Relaxed structures from a DFT study of N on O's site near the interface of SiO2 on the polar faces of GaN

They can include metastable forms and reference structures, such as a clean host or a free molecule. Learned potentials proposed many of the starting structures, and made any amorphous part.

A periodic cell (Ga79H6N76O72Si33, charge -1), relaxed in HSE06:
266
Lattice="11.4786 0 0 -0.4415 11.4701 0 0.483 -0.349 25.1699" pbc="T T T"
N 2.289 8.839 0.423
N 8.442 7.194 0.496
N 4.568 11.099 0.613
N 9.36 4.173 0.689
N 6.228 4.861 0.735
N 3.201 5.716 0.706
N 0.101 6.469 0.703
N 5.392 7.987 0.684
N 1.869 0.451 0.825
N 0.984 3.454 0.844
N 10.691 9.551 0.813
N 7.693 10.335 0.845
N 10.288 1.179 0.901
N 7.171 1.909 0.896
N 4.081 2.703 0.96
Ga 10.235 7.722 1.247
Ga 4.05 9.326 1.216
Ga 7.991 5.418 1.258
Ga 1.86 7.049 1.258
Ga 7.176 8.526 1.321
Ga 1.01 10.077 1.303
Ga 6.734 0.098 1.394
Ga 3.687 0.867 1.36
Ga 8.95 2.421 1.431
Ga 2.735 3.978 1.436
Ga 11.1 4.727 1.36
Ga 4.973 6.178 1.366
Ga 0.541 1.687 1.493
Ga 5.85 3.167 1.519
Ga 9.432 10.875 1.483
N 8.023 5.464 3.243
N 1.863 7.019 3.238
N 10.218 7.747 3.226
N 4.051 9.288 3.205
N 6.711 0.097 3.344
N 3.632 0.865 3.328
N 11.11 4.696 3.314
N 4.946 6.224 3.3
N 7.152 8.505 3.267
N 0.987 10.047 3.265
N 0.546 1.65 3.408
N 8.916 2.413 3.374
N 5.826 3.166 3.428
N 2.725 3.95 3.365
N 9.381 10.819 3.4
Ga 0.083 6.494 3.902
Ga 8.474 7.227 3.922
Ga 5.37 8.017 3.909
Ga 2.307 8.788 3.927
Ga 10.705 9.512 3.933
Ga 4.497 11.05 3.949
Ga 1.865 0.351 3.975
Ga 10.249 1.144 4.016
Ga 7.157 1.883 4.005
Ga 4.043 2.653 4.005
Ga 0.959 3.442 4.005
Ga 9.338 4.208 3.967
Ga 6.276 4.97 3.977
Ga 3.176 5.741 3.95
Ga 7.599 10.287 3.961
N 1.831 0.345 5.925
N 10.234 1.121 5.948
N 7.135 1.894 5.932
N 4.027 2.653 5.948
N 0.945 3.412 5.933
N 9.326 4.192 5.912
N 6.253 4.967 5.917
N 3.178 5.718 5.891
N 0.08 6.479 5.867
N 8.466 7.224 5.871
N 5.362 8.004 5.868
N 2.297 8.786 5.884
N 10.697 9.512 5.875
N 7.582 10.283 5.907
N 4.477 11.049 5.899
Ga 6.688 0.105 6.521
Ga 11.099 4.688 6.538
Ga 1.856 6.993 6.506
Ga 10.223 7.751 6.534
Ga 7.133 8.486 6.521
Ga 9.372 10.781 6.533
Ga 3.591 0.853 6.559
Ga 0.517 1.626 6.601
Ga 8.906 2.396 6.567
Ga 5.808 3.181 6.557
Ga 2.696 3.949 6.568
Ga 8.008 5.459 6.585
Ga 4.932 6.23 6.578
Ga 4.061 9.269 6.564
Ga 0.955 10.036 6.575
N 6.666 0.128 8.447
N 1.874 6.987 8.428
N 3.567 0.852 8.507
N 8.896 2.372 8.496
N 5.783 3.188 8.496
N 2.654 3.952 8.505
N 11.085 4.662 8.47
N 7.98 5.44 8.534
N 4.929 6.221 8.539
N 10.211 7.747 8.478
N 7.13 8.464 8.453
N 4.07 9.265 8.537
N 0.941 10.033 8.537
N 9.374 10.745 8.462
N 0.495 1.603 8.556
Ga 0.099 6.465 9.006
Ga 7.567 10.283 9.005
Ga 7.117 1.912 9.121
Ga 3.993 2.679 9.07
Ga 9.32 4.16 9.14
Ga 2.265 8.745 9.127
Ga 4.486 11.084 9.105
Ga 1.813 0.34 9.222
Ga 10.181 1.047 9.169
Ga 0.902 3.394 9.211
Ga 6.217 4.937 9.249
Ga 3.156 5.716 9.192
Ga 8.456 7.223 9.173
Ga 5.417 7.979 9.203
Ga 10.668 9.495 9.238
N 7.499 10.293 10.847
N 0.166 6.46 10.866
N 7.087 1.942 11.049
N 3.932 2.699 10.962
N 10.113 0.939 11.08
N 9.303 4.146 11.065
N 3.176 5.706 11.122
N 8.452 7.203 11.123
N 2.299 8.749 11.062
N 4.459 11.099 11.116
N 1.835 0.345 11.223
N 0.822 3.36 11.201
N 5.432 8.008 11.235
N 6.173 4.911 11.256
N 10.708 9.424 11.271
Ga 4.052 9.279 11.455
Ga 6.746 0.119 11.598
Ga 3.618 0.963 11.617
Ga 11.041 4.784 11.61
Ga 8.885 2.338 11.718
Ga 5.68 3.073 11.745
Ga 10.28 7.543 11.682
Ga 0.345 1.504 11.829
Ga 2.637 3.929 11.8
Ga 7.983 5.401 11.781
Ga 1.829 6.953 11.772
Ga 7.258 8.623 11.841
Ga 9.178 10.566 11.845
Ga 1.023 9.999 11.904
Ga 4.88 6.228 11.954
O 10.6 6.05 13.057
O 4.937 2.204 13.265
H 2.622 3.87 13.334
H 1.643 6.961 13.295
N 8.183 9.497 13.274
O 6.968 0.211 13.361
O 11.415 0.857 13.504
O 9.238 2.352 13.49
O 8.176 5.368 13.584
O 1.673 9.874 13.603
O 4.878 6.453 13.782
Si 9.579 5.693 14.28
Si 7.444 10.696 14.254
Si 10.097 1.297 14.362
O 9.169 0.054 14.845
Si 5.033 2.516 14.857
O 3.215 8.118 14.908
Si 2.505 9.567 14.931
O 6.116 3.732 15.006
O 3.73 10.637 14.995
Si 4.013 6.734 15.114
O 10.163 4.512 15.185
O 9.574 7.013 15.232
O 2.916 5.545 15.29
O 3.572 2.972 15.409
O 6.363 10.36 15.473
O 5.53 1.257 15.732
O 10.601 1.971 15.741
O 1.032 3.728 15.823
Si 4.987 11.116 15.907
Si 2.584 4.123 15.967
Si 10.95 3.481 16.134
O 7.42 5.938 16.093
Si 6.849 4.406 16.271
O 1.6 9.65 16.263
O 4.846 6.857 16.545
Si 8.562 7.058 16.474
O 7.987 3.414 16.831
O 8.228 8.623 16.761
O 10.566 9.929 16.878
O 5.716 4.557 17.425
O 2.787 4.271 17.539
Si 0.572 9.627 17.482
Si 9.096 9.753 17.542
O 4.604 10.803 17.461
O 10.426 3.631 17.683
O 8.204 11.087 17.765
Si 5.342 6.066 17.893
O 9.179 6.543 17.884
Si 8.891 3.359 18.18
O 0.605 8.183 18.252
O 1.008 10.798 18.532
O 6.665 6.609 18.706
O 8.685 1.949 18.931
Si 5.05 -0.144 18.993
Si 2.873 4.97 18.962
O 4.148 5.977 18.978
Si 8.136 0.439 19.079
Si 8.18 6.111 19.091
O 9.486 9.307 19.06
O 4.101 1.17 19.187
O 8.353 4.502 19.21
O 6.55 0.376 19.278
O 1.558 5.858 19.28
Si 1.053 7.366 19.584
O 3.085 3.714 19.94
Si 1.323 -0.064 20.03
O 4.143 10.083 19.968
O 1.756 1.488 20.162
Si 3.257 2.134 20.198
O 2.3 8.172 20.21
O 8.744 -0.269 20.414
Si 9.565 10.204 20.408
O 8.64 6.796 20.467
O 10.844 11.179 20.516
O 11.287 7.207 20.635
Si 2.971 9.458 20.922
O 1.85 10.614 21.048
Si 9.842 7.461 21.314
O 9.615 9.05 21.526
O 4.051 2.163 21.6
O 5.343 0.003 22.365
O 3.277 8.946 22.447
Si 4.841 1.456 22.792
O 9.691 6.795 22.816
O 5.727 8.938 23.425
O 4.921 4.465 23.495
O 11.046 4.594 23.534
O 2.326 5.018 23.549
O 1.164 7.623 23.479
O 6.042 2.223 23.571
O 9.777 2.228 23.602
O 8.358 4.412 23.623
O 6.976 6.553 23.64
O 1.098 1.161 23.722
O 7.77 -0.261 23.82
O 4.269 6.893 23.794
O 8.305 8.628 23.815
Si 2.314 8.691 23.751
O 9.889 10.644 23.849
Ga 5.588 10.673 23.809
O 3.667 1.055 23.909
Ga 0.768 5.884 23.916
Si 8.53 7.045 23.923
O 1.657 10.184 23.851
Si 9.783 3.763 24.037
Ga 6.599 3.986 23.957
Ga 10.835 0.884 24.102
Si 3.771 5.363 24.082
Si 5.732 7.533 24.087
Si 2.303 0.267 24.235
Si 8.425 10.153 24.252
H 7.619 1.52 25.043
H 1.479 3.051 24.993
H 11.116 9.325 24.969
H 4.633 2.368 25.116

A periodic cell (Ga79H6N76O72Si33, charge +1, net moment 2 μB), relaxed in HSE06:
266
Lattice="11.4786 0 0 -0.4415 11.4701 0 0.483 -0.349 25.1699" pbc="T T T"
N 8.462 7.223 0.521
N 2.306 8.866 0.453
N 4.601 11.134 0.611
N 9.389 4.199 0.71
N 3.234 5.75 0.72
N 0.126 6.493 0.73
N 5.417 8.035 0.694
N 6.255 4.899 0.754
N 10.714 9.579 0.839
N 1.892 0.472 0.871
N 10.321 1.205 0.918
N 7.206 1.943 0.908
N 1.019 3.483 0.86
N 7.726 10.374 0.859
N 4.121 2.738 0.978
Ga 4.08 9.37 1.218
Ga 8.022 5.449 1.266
Ga 1.889 7.077 1.265
Ga 10.261 7.75 1.256
Ga 7.205 8.567 1.328
Ga 1.032 10.103 1.329
Ga 6.763 0.132 1.388
Ga 3.726 0.899 1.352
Ga 8.985 2.448 1.441
Ga 2.774 4.012 1.435
Ga 11.131 4.752 1.367
Ga 5.008 6.223 1.368
Ga 0.57 1.72 1.508
Ga 5.89 3.203 1.529
Ga 9.461 10.907 1.498
N 1.912 7.061 3.248
N 10.264 7.79 3.248
N 4.105 9.333 3.222
N 3.692 0.903 3.338
N 11.16 4.735 3.328
N 8.074 5.508 3.26
N 5.002 6.272 3.312
N 7.204 8.551 3.284
N 1.034 10.083 3.291
N 6.766 0.135 3.353
N 0.595 1.692 3.43
N 8.967 2.45 3.396
N 5.886 3.204 3.444
N 2.781 3.991 3.372
N 9.431 10.861 3.424
Ga 3.232 5.787 3.934
Ga 0.135 6.537 3.891
Ga 8.52 7.272 3.93
Ga 5.428 8.065 3.914
Ga 2.364 8.828 3.921
Ga 10.753 9.554 3.943
Ga 1.926 0.391 3.961
Ga 10.302 1.183 4.025
Ga 7.208 1.913 4.01
Ga 4.101 2.693 3.991
Ga 1.015 3.487 3.995
Ga 9.388 4.251 3.96
Ga 6.331 5.011 3.972
Ga 7.65 10.329 3.967
Ga 4.559 11.092 3.953
N 1.916 0.392 5.923
N 4.106 2.701 5.946
N 1.021 3.471 5.934
N 9.39 4.246 5.917
N 6.328 5.008 5.924
N 3.252 5.776 5.883
N 0.149 6.533 5.868
N 8.526 7.28 5.9
N 5.448 8.06 5.893
N 2.373 8.836 5.887
N 10.765 9.568 5.901
N 7.66 10.331 5.93
N 4.57 11.097 5.924
N 10.31 1.171 5.979
N 7.203 1.922 5.953
Ga 3.679 0.903 6.534
Ga 8.967 2.455 6.543
Ga 5.886 3.223 6.544
Ga 2.784 4.006 6.526
Ga 11.165 4.746 6.507
Ga 5.008 6.278 6.548
Ga 1.929 7.046 6.486
Ga 10.294 7.798 6.517
Ga 9.437 10.829 6.542
Ga 6.78 0.135 6.558
Ga 0.615 1.68 6.56
Ga 8.076 5.511 6.579
Ga 7.211 8.553 6.553
Ga 4.133 9.319 6.556
Ga 1.037 10.085 6.551
N 1.957 7.048 8.419
N 6.798 0.138 8.525
N 3.682 0.907 8.492
N 0.637 1.677 8.543
N 8.961 2.443 8.486
N 5.883 3.227 8.5
N 2.77 4.023 8.468
N 11.16 4.731 8.455
N 5.024 6.273 8.517
N 10.293 7.802 8.474
N 7.228 8.556 8.531
N 4.153 9.318 8.542
N 1.043 10.091 8.532
N 9.461 10.819 8.506
N 8.065 5.499 8.553
Ga 10.299 1.166 9.04
Ga 4.087 2.733 9.041
Ga 0.188 6.53 8.98
Ga 7.196 1.945 9.127
Ga 1.024 3.507 9.108
Ga 9.406 4.215 9.124
Ga 2.357 8.796 9.12
Ga 7.701 10.34 9.148
Ga 4.579 11.135 9.102
Ga 1.956 0.382 9.173
Ga 6.292 4.986 9.222
Ga 3.251 5.785 9.15
Ga 8.55 7.275 9.155
Ga 5.483 8.024 9.164
Ga 10.776 9.544 9.187
N 4.028 2.763 10.929
N 0.256 6.528 10.85
N 10.316 1.172 10.96
N 7.167 1.94 11.088
N 0.968 3.509 11.124
N 9.397 4.186 11.076
N 3.271 5.789 11.076
N 8.551 7.257 11.146
N 2.395 8.811 11.073
N 7.761 10.358 11.123
N 4.567 11.154 11.091
N 6.245 4.956 11.245
N 5.502 8.049 11.203
N 10.818 9.479 11.203
N 1.976 0.409 11.268
Ga 0.576 1.683 11.44
Ga 4.146 9.346 11.434
Ga 11.135 4.863 11.586
Ga 10.392 7.605 11.636
Ga 6.819 0.148 11.687
Ga 3.788 1.055 11.72
Ga 8.967 2.398 11.691
Ga 5.757 3.117 11.704
Ga 8.051 5.435 11.744
Ga 7.288 8.58 11.742
Ga 9.566 10.874 11.715
Ga 2.776 4.03 11.752
Ga 1.928 7.008 11.764
Ga 1.1 10.031 11.898
Ga 4.939 6.267 11.957
O 10.646 6.044 13.05
O 4.898 2.03 13.195
H 2.756 3.951 13.28
H 1.717 6.916 13.277
O 10.648 -0.085 13.366
O 8.876 1.893 13.428
O 6.123 11.148 13.418
O 8.183 5.364 13.537
O 1.422 9.708 13.64
N 7.325 9.012 13.712
O 4.8 6.449 13.783
Si 9.609 5.582 14.23
Si 9.728 0.852 14.312
Si 6.91 10.517 14.645
Si 4.915 2.436 14.795
O 6.034 3.624 14.875
O 10.1 4.228 14.934
O 3.154 8.103 14.946
Si 2.29 9.47 14.956
O 3.375 10.692 15.018
O 8.693 -0.196 15.051
Si 3.921 6.689 15.126
O 3.464 2.927 15.291
O 2.816 5.494 15.302
O 9.608 6.818 15.279
O 10.61 1.667 15.393
O 5.352 1.196 15.732
O 0.949 3.538 15.67
O 5.872 10.229 15.819
Si 10.87 3.187 15.902
Si 2.464 4.04 15.921
O 7.374 5.795 16.032
Si 4.523 11.127 16.063
Si 6.755 4.28 16.176
O 1.412 9.506 16.291
O 4.784 6.768 16.537
Si 8.51 6.899 16.455
O 8.14 8.48 16.642
O 7.862 3.24 16.704
O 10.415 9.862 16.897
O 5.598 4.421 17.299
O 10.311 3.294 17.435
O 2.613 4.109 17.503
Si 0.418 9.584 17.533
Si 8.946 9.604 17.525
O 4.048 10.879 17.566
O 8.002 10.898 17.722
Si 5.251 5.91 17.86
O 9.104 6.446 17.88
Si 8.792 3.15 18.039
O 0.463 8.175 18.343
O 0.858 10.803 18.522
O 6.592 6.39 18.684
O 8.54 1.768 18.817
Si 2.713 4.856 18.916
O 4.042 5.793 18.915
Si 7.947 0.28 19.021
O 9.289 9.142 19.037
Si 4.805 -0.157 19.099
O 8.346 4.322 19.073
Si 8.122 5.929 19.071
O 6.357 0.259 19.154
O 1.428 5.803 19.17
O 3.958 1.188 19.375
Si 0.958 7.286 19.606
O 2.825 3.655 19.969
O 3.979 10.046 20.046
Si 1.138 -0.156 20.063
O 1.589 1.379 20.317
O 2.244 8.018 20.25
Si 3.052 2.112 20.352
Si 9.374 10.07 20.373
O 8.091 11.047 20.363
O 8.588 6.573 20.464
O 10.634 11.072 20.459
O 11.21 7.104 20.666
Si 2.819 9.354 20.956
O 1.611 10.424 21.044
Si 9.748 7.334 21.306
O 9.449 8.919 21.484
O 3.871 2.223 21.738
O 5.351 0.086 22.333
O 3.218 8.931 22.474
Si 4.805 1.503 22.826
O 9.641 6.747 22.833
O 5.722 8.979 23.413
O 4.946 4.529 23.489
O 1.122 7.651 23.539
O 9.793 2.241 23.629
O 6.013 2.271 23.591
O 11.067 4.602 23.551
O 2.344 5.054 23.57
O 8.371 4.421 23.651
O 6.971 6.58 23.666
O 7.791 -0.237 23.823
O 1.131 1.189 23.756
O 4.269 6.944 23.823
Si 2.289 8.701 23.802
Ga 5.604 10.723 23.768
O 9.911 10.661 23.844
Ga 0.776 5.898 23.936
O 8.315 8.647 23.85
O 1.645 10.201 23.898
O 3.71 1.016 23.986
Ga 6.609 4.027 23.969
Si 8.523 7.061 23.954
Ga 10.863 0.901 24.111
Si 9.8 3.778 24.055
Si 3.79 5.407 24.091
Si 5.737 7.581 24.094
Si 2.315 0.276 24.284
Si 8.447 10.179 24.261
H 1.51 3.075 25.009
H 11.144 9.353 24.994
H 7.663 1.56 25.053
H 4.697 2.407 25.135

A periodic cell (Ga79H6N75O73Si33), relaxed in r2SCAN:
266
Lattice="11.4786 0 0 -0.4415 11.4701 0 0.483 -0.349 25.1699" pbc="T T T"
N 2.284 8.846 0.446
N 8.437 7.195 0.466
N 4.568 11.111 0.62
N 9.359 4.178 0.704
N 3.196 5.724 0.729
N 0.099 6.476 0.722
N 5.381 7.999 0.697
N 6.222 4.872 0.758
N 10.687 9.559 0.83
N 7.694 10.343 0.844
N 1.868 0.458 0.852
N 10.288 1.183 0.916
N 7.174 1.915 0.911
N 0.986 3.458 0.861
N 4.086 2.711 0.981
Ga 10.224 7.727 1.24
Ga 4.05 9.342 1.229
Ga 7.991 5.433 1.254
Ga 1.859 7.06 1.273
Ga 7.177 8.532 1.31
Ga 1.008 10.084 1.321
Ga 6.735 0.101 1.397
Ga 3.693 0.873 1.37
Ga 8.952 2.427 1.445
Ga 2.739 3.984 1.448
Ga 11.1 4.734 1.365
Ga 4.971 6.192 1.382
Ga 0.539 1.691 1.51
Ga 5.856 3.175 1.536
Ga 9.426 10.88 1.495
N 10.222 7.756 3.239
N 4.066 9.299 3.235
N 11.121 4.701 3.326
N 8.032 5.475 3.257
N 4.959 6.234 3.326
N 1.873 7.028 3.26
N 7.163 8.514 3.276
N 0.997 10.051 3.29
N 6.725 0.097 3.36
N 3.652 0.867 3.352
N 0.556 1.651 3.434
N 8.923 2.414 3.401
N 2.742 3.952 3.383
N 9.389 10.823 3.424
N 5.841 3.165 3.452
Ga 0.092 6.503 3.901
Ga 8.479 7.239 3.933
Ga 5.387 8.028 3.929
Ga 2.323 8.796 3.941
Ga 10.716 9.518 3.947
Ga 1.887 0.353 3.985
Ga 10.259 1.146 4.035
Ga 7.163 1.874 4.024
Ga 4.058 2.653 4.022
Ga 0.973 3.449 4.004
Ga 9.347 4.217 3.966
Ga 6.289 4.971 3.986
Ga 3.187 5.747 3.957
Ga 7.608 10.289 3.978
Ga 4.518 11.056 3.978
N 1.875 0.345 5.947
N 0.972 3.422 5.937
N 9.342 4.201 5.922
N 6.274 4.957 5.937
N 3.199 5.723 5.905
N 0.1 6.489 5.876
N 8.477 7.242 5.901
N 5.395 8.016 5.91
N 2.328 8.797 5.909
N 10.721 9.523 5.907
N 7.605 10.286 5.944
N 4.522 11.053 5.949
N 10.257 1.123 5.988
N 7.145 1.87 5.966
N 4.053 2.648 5.979
Ga 11.123 4.696 6.525
Ga 1.879 7.003 6.508
Ga 10.244 7.753 6.536
Ga 6.725 0.088 6.597
Ga 3.633 0.848 6.597
Ga 0.566 1.634 6.579
Ga 8.906 2.408 6.558
Ga 5.835 3.17 6.583
Ga 2.725 3.951 6.568
Ga 8.024 5.471 6.585
Ga 4.955 6.231 6.574
Ga 7.159 8.505 6.574
Ga 4.087 9.279 6.6
Ga 0.988 10.041 6.591
Ga 9.387 10.777 6.555
N 1.904 7.003 8.435
N 0.572 1.613 8.539
N 8.882 2.389 8.492
N 5.825 3.155 8.538
N 2.693 3.949 8.512
N 11.118 4.668 8.465
N 8.001 5.46 8.543
N 4.96 6.217 8.537
N 10.236 7.75 8.491
N 9.398 10.749 8.521
N 6.74 0.074 8.575
N 3.637 0.835 8.564
N 7.169 8.503 8.552
N 4.106 9.279 8.588
N 0.984 10.04 8.575
Ga 10.235 1.112 9.033
Ga 0.134 6.472 9.001
Ga 4.024 2.675 9.101
Ga 9.347 4.175 9.104
Ga 7.64 10.278 9.15
Ga 1.879 0.346 9.246
Ga 7.134 1.869 9.208
Ga 0.942 3.41 9.19
Ga 6.239 4.926 9.235
Ga 3.181 5.721 9.174
Ga 8.492 7.224 9.194
Ga 5.427 7.968 9.213
Ga 2.311 8.747 9.163
Ga 10.718 9.483 9.227
Ga 4.543 11.076 9.232
N 10.176 1.093 10.914
N 0.199 6.473 10.86
N 3.96 2.701 10.993
N 9.331 4.161 11.024
N 3.188 5.714 11.091
N 2.35 8.75 11.115
O 7.763 10.245 11.108
N 7.091 1.84 11.175
N 0.856 3.375 11.206
N 6.189 4.89 11.237
N 8.49 7.207 11.158
N 5.467 7.988 11.219
N 1.892 0.36 11.288
N 10.757 9.426 11.282
N 4.557 11.085 11.278
Ga 4.105 9.259 11.55
Ga 8.893 2.392 11.639
Ga 11.065 4.793 11.605
Ga 0.395 1.534 11.727
Ga 7.992 5.382 11.748
Ga 10.324 7.52 11.716
Ga 3.702 0.988 11.774
Ga 5.701 3.067 11.753
Ga 2.673 3.957 11.797
Ga 1.858 6.941 11.794
Ga 9.567 10.852 11.757
Ga 4.883 6.194 11.935
Ga 7.241 8.471 11.931
Ga 1.076 9.988 11.925
Ga 6.743 0.15 12.173
O 10.596 5.998 13.031
O 10.986 0.401 13.22
O 4.902 1.971 13.263
H 2.649 3.937 13.317
H 1.62 6.912 13.299
O 9.057 2.206 13.423
O 8.16 5.238 13.518
O 4.708 6.287 13.735
N 7.405 8.96 13.731
O 1.384 9.839 13.689
Si 9.524 5.669 14.249
Si 9.878 1.111 14.255
Si 7.107 10.551 14.311
O 7.107 7.848 14.586
O 8.892 -0.091 14.719
O 3.276 8.238 14.676
Si 4.882 2.56 14.823
O 6.019 3.713 14.803
Si 2.376 9.57 14.912
Si 3.904 6.776 15.043
O 9.526 7.061 15.046
O 3.436 10.822 14.959
O 10.06 4.421 15.087
O 3.437 3.114 15.255
O 2.713 5.682 15.338
O 10.632 1.82 15.474
O 6 10.576 15.475
O 0.926 3.68 15.656
O 5.27 1.385 15.85
Si 2.426 4.199 15.917
O 7.316 5.921 15.912
Si 8.188 7.421 15.948
Si 5.065 -0.212 15.98
Si 10.86 3.355 15.973
Si 6.742 4.441 16.086
O 1.623 9.482 16.321
O 8.244 9.065 16.379
O 4.723 6.943 16.454
O 7.838 3.375 16.637
O 10.636 10.114 16.866
O 5.557 4.58 17.208
Si 9.103 9.954 17.404
O 10.311 3.426 17.501
O 2.556 4.199 17.504
O 8.802 7.012 17.504
Si 0.571 9.649 17.521
O 4.259 10.835 17.485
O 8.734 -0.116 17.661
Si 5.204 6.076 17.763
Si 8.742 3.417 17.993
O 0.492 8.222 18.303
O 6.467 6.656 18.596
O 1.094 10.809 18.55
O 8.365 4.741 18.828
O 3.994 5.955 18.826
Si 8.072 6.346 18.757
O 8.408 2.134 18.919
Si 2.731 4.951 18.907
O 9.345 9.415 18.926
Si 4.937 -0.142 19.022
Si 8.066 0.555 18.992
O 6.487 0.277 19.106
O 4.077 1.213 19.276
O 1.435 5.857 19.265
Si 0.969 7.374 19.604
O 3.004 3.735 19.925
Si 1.292 -0.067 20.049
O 4.075 10.085 20.004
O 1.709 1.49 20.223
O 8.581 6.901 20.195
O 2.242 8.151 20.231
O 8.691 -0.136 20.33
Si 3.194 2.171 20.257
Si 9.457 10.263 20.305
O 10.79 11.169 20.438
O 11.206 7.247 20.65
Si 2.901 9.444 20.945
O 1.775 10.597 21.102
Si 9.699 7.499 21.183
O 9.454 9.093 21.416
O 3.983 2.233 21.667
O 5.332 0.042 22.339
O 3.25 8.946 22.466
O 9.526 6.78 22.662
Si 4.819 1.484 22.807
O 5.696 8.959 23.439
O 4.899 4.464 23.516
O 11.002 4.649 23.537
O 1.126 7.639 23.505
O 6.033 2.229 23.596
O 9.775 2.24 23.613
O 8.337 4.425 23.647
O 2.301 5.008 23.575
O 6.923 6.556 23.644
O 1.097 1.181 23.742
O 7.765 -0.247 23.813
O 4.23 6.903 23.811
O 8.292 8.634 23.812
Si 2.292 8.697 23.77
O 9.892 10.648 23.841
Ga 5.576 10.703 23.789
O 3.673 1.041 23.942
Ga 0.754 5.898 23.925
Si 8.487 7.041 23.872
O 1.629 10.189 23.883
Si 9.768 3.777 24.046
Ga 6.581 3.997 23.973
Ga 10.832 0.891 24.108
Si 3.749 5.366 24.1
Si 5.694 7.548 24.095
Si 8.422 10.162 24.239
Si 2.295 0.272 24.256
H 1.485 3.05 25.007
H 11.118 9.337 24.983
H 7.622 1.534 25.054
H 4.648 2.379 25.136
